Calculated properties

We ran DFT-HSE06 on a configurationally random alloy of Mg0.75Zn0.25SiN2 [Pna2_1, #33] and found that its calculated band gap in the presence of spin-orbit coupling is 5.28 eV, its calculated smallest direct gap is 5.79 eV and its calculated bowing parameter b of the energy gap is 0.41 eV.